{"formula": "Ge1 O8 Si2 Sn1", "sg": "No. 1", "xc": "rigid-ion Morse (force field)", "θ_D from elastic constants [K]": 300.4}
{"formula": "aluminum nitride (AlN)", "case": "(10-10) facet, film thickness 10.8 Å", "xc": "PBEsol", "electron affinity χ [eV]": 3.03, "measured": "AlN (P63mc): electron affinity 1.9 eV"}
{"formula": "YTaSe3S3", "sg": "Pm", "xc": "r2SCAN", "remark": "doubtful: it includes the strain energy of another functional's geometry", "mixing energy relative to YTaS₆ and YTaSe₆ in the Pm structure [meV/atom]": 20.48}
{"formula": "InAlN2", "sg": "Pna21", "case": "(100) surface, 5.7 Å film", "xc": "LDA", "calculated bandgap [eV]": 1.37, "measured": "Al0.5In0.5N (alloy, wurtzite, P63mc): optical gap 2.56 eV (film, sputtered on sapphire, degenerate n-type 10^20-10^21 cm-3, Burstein-Moss shifted)"}
{"formula": "platinum nickel silicide (PtNiSi₂)", "sg": "No. 26", "case": "(010) facet, film thickness 11.6 Å", "xc": "PBEsol", "WF [eV]": 4.76}
{"formula": "lanthanum lutetium oxide (LaLuO₃)", "sg": "No. 11", "xc": "r2SCAN", "formation energy from the elements [eV atom⁻¹]": -3.77}
{"formula": "rock-salt TiN", "sg": "Fm-3m", "case": "(110) surface, 6.0 Å film", "xc": "PBEsol", "WF [eV]": 3.07, "measured": "TiN (Fm-3m): work function 3.74 eV"}
{"formula": "barium platinum silicide (BaPtSi₃)", "sg": "No. 107", "case": "(100) facet, film thickness 6.6 Å", "xc": "PBEsol", "average nearest-neighbor distance [angstrom]": 2.601, "height difference between the highest and lowest nuclei in the film [angstrom]": 4.682, "min. internuclear distance [angstrom]": 2.375}
{"formula": "palladium sulfide (Pd₄S)", "sg": "No. 114", "case": "(100) facet, film thickness 10.2 Å", "xc": "PBEsol", "surface energy γ [J/m^2]": 1.69}
{"formula": "magnesium cadmium sulfide (MgCdS₂)", "sg": "No. 122", "case": "Sᵢ⁰ defect, 32-atom host supercell", "xc": "r2SCAN", "maximum host-atom displacement Δr_max [angstrom]": 1.050}
{"formula": "scandium indium gallium nitride (Sc₃InGa₂N₆)", "sg": "No. 156", "xc": "PBEsol", "directionally averaged hole effective mass (harmonic mean) [m₀]": 0.644, "modulus of rigidity (Hill average) [GPa]": 56.44, "Young's modulus (Voigt–Reuss–Hill average) [GPa]": 150.7, "elastic stiffness constant C11 [GPa]": 238.9, "elastic stiffness constant C12 [GPa]": 117.8, "elastic stiffness constant C13 [GPa]": 120.0}
{"formula": "O3 Pd1 Se1", "sg": "No. 11", "case": "free-standing 2D crystal, N = 2 layers", "xc": "HSE06@PBE", "electron affinity χ [eV]": 3.76}